First-principles data

an isolated pair of neutral Ne and Tl atoms, lowest electronic state found, relative to the separate atoms by scalar-relativistic r2SCAN (remark: not checked against measurements; lacks spin-orbit coupling, which matters here) → interaction energy (0.9 Å apart) 162.4 eV, interaction energy (1 Å apart) 105.4 eV, interaction energy (1.1 Å apart) 68.97 eV, interaction energy (1.2 Å apart) 44.61 eV, interaction energy (1.3 Å apart) 28.88 eV, interaction energy (1.4 Å apart) 18.83 eV
Al(NMe2)3 adsorbed on α-cristobalite SiO2(101) with 2.4 OSiMe3 and 2.4 OH per nm², coverage 0.61 per nm², intact by RPBE-D3//r2SCAN+rVV10 (remark: not checked against measurements; distant slab atoms move, so it may depend on the cell's size; one of several forms of this termination; counts from the monomer, though the vapour can be largely dimers) → adsorption energy (negative if bound) -0.80 eV
self-trapped hole center in the peroxide configuration (q = +2) in amorphous In-Ga-Zn oxide (2:1:2 cation ratio), on atoms within a few Å of an O site at the top of the valence band, originally bonded to In at 2.06 Å, In at 2.08 Å, Zn at 2.09 Å, Zn at 2.20 Å by DD-PBE0 (remark: a learned potential made the glass; not checked against measurements, and a related check on crystals missed; one site in one model) → transition level below conduction band (+2/0) 2.01 eV, transition level above valence band (+2/0) 1.09 eV
wurtzite zinc oxide [P6_3mc], P_Zn center, +3 charge state, 1 × 10²⁰ defects per cm³, excluding scattering by free carriers, isotropic average by PBEsol (partly with r2SCAN force constants) + T-matrix and Boltzmann transport (remark: the same calculation in r2SCAN missed its lab check on dopants that give free carriers; the defect's scattering is probably a little low) → lattice thermal conductivity at 200 K 31.6 W/(m K), lattice thermal conductivity at 400 K 17.4 W/(m K), lattice thermal conductivity at 600 K 12.0 W/(m K)
freestanding (001)-oriented ZrO2 thin film 6 cation layers thick, cut from the ferroelectric orthorhombic Pca2_1 phase, polar c axis, 1 O replaced by 2 Cl apiece on each surface per 27 Å² cell, faces labeled by the as-cut polarization by one-shot HSE06 on r2SCAN+rVV10 orbitals and geometries (remark: not checked against measurements; the film left that phase as it relaxed, and what it became depends on the search; rough, as the bare film leaves this phase) → energy change from the bare film (per O replaced by 2 Cl, taking up HCl and giving off H2O, negative if favorable) -0.841 eV
F_O in amorphous In-Ga-Zn-O (In:Ga:Zn = 3:1:1), O site originally coordinated by Zn (2.07 Å) and three In (2.12, 2.16, 2.22 Å), EF at the CBM, referenced to ½F2 and ½O2 by HISS (remark: a learned potential made the glass; not checked against measurements; one site in one model) → formation energy (charge +1) -0.46 eV
zinc-blende indium phosphide, Sb_In center, with 1 × 10²⁰ cm⁻³ of charge-neutral defects by HSE06 (partly with r2SCAN force constants) + T-matrix and Boltzmann transport (remark: the same calculation in r2SCAN missed its lab check; from a small supercell, whose images affect the defect strongly; the force constants are rough) → mean phonon-defect scattering rate from the mass change alone (0.5 THz) 0.00017 ns⁻¹, mean phonon-defect scattering rate from the mass change alone (1 THz) 0.0039 ns⁻¹, mean phonon-defect scattering rate from the mass change alone (1.5 THz) 0.044 ns⁻¹, mean phonon-defect scattering rate from the mass change alone (2 THz) 0.38 ns⁻¹, mean phonon-defect scattering rate from the mass change alone (3 THz) 0.42 ns⁻¹
first intermediate in the aqueous cleavage of the Zr-O bond of Zr(OH)3-OSi(OH)3 (a cluster model of a silicate of Zr) by HF2⁻, 3 further explicit waters, etchant at 1 mol/L, a path on which the metal first binds the new group; at this point: with the bond whole and a new group other than water on the metal by B3LYP-D4/C-PCM → Zr-O distance (bond to the leaving group) 2.026 Å, Zr-F distance (new bond) 2.023 Å, angle between the new bond and the bond to the leaving group 165 degrees
3C-SiC [F-43m], H migration by the interstitial mechanism, path: the lowest for long-range travel, charge +1 by HSE06 (remark: not checked against measurements) → lowest principal value of the saddle's elastic dipole less the ground state's orientation average (positive if it expands the crystal) -6.6 eV, middle principal value of the saddle's elastic dipole less the ground state's orientation average (positive if it expands the crystal) 1.6 eV, highest principal value of the saddle's elastic dipole less the ground state's orientation average (positive if it expands the crystal) 1.7 eV
bare Pt(111) surface, one impact of a neutral 6.8 eV Xe atom, target at 0 K, bombarded at 45° to the normal, line of incidence 0.44 and 1.89 Å from two Pt atoms in the top surface plane, depth zero at the highest host atom, negative on the vacuum side by r2SCAN molecular dynamics (remark: one trajectory, not a mean) → gain in potential energy (at 1.3 fs) -0.07 eV, gain in potential energy (at 24 fs) -0.11 eV, gain in potential energy (at 44.4 fs) -0.11 eV, gain in potential energy (at 64.8 fs) 0.04 eV, gain in potential energy (at 85.8 fs) 0.76 eV, gain in potential energy (at 108.8 fs) 1.90 eV
hydrogenated amorphous silicon carbonitride (a-SiCN:H, 39 at.% H, Si36N22C28H54 cell), reaction Si-C + H2O → Si-OH + H-C of one molecule with one Si-C bond, scission of one 1.92 Å bond chosen for its low-lying transition state, with 2 N and 2 C around the attacked silicon and 1 H and 3 Si around the leaving carbon, whose other bonds lie 93°, 102° and 146° from it by PBE0-D3(BJ) on r2SCAN+rVV10 geometries (remark: barely checked against measurements; the glass is a bond-switching model; probably about 0.2 eV too low, to judge by coupled cluster on molecules) → transition-state energy (relative to the free gas and the empty glass) 0.59 eV, activation barrier (from the molecule's lowest state beside the bond) 0.98 eV
InGaZnO4 (amorphous, low density, 5.53 g/cm³), O atom (bonded to 4 In at 2.08 to 2.34 Å), undefected host, quenched structure no. 1 by LAK on r2SCAN geometries (remark: such values missed their lab check; a learned potential made the glass) → quadrupole coupling C_Q of ¹⁷O 2.13 MHz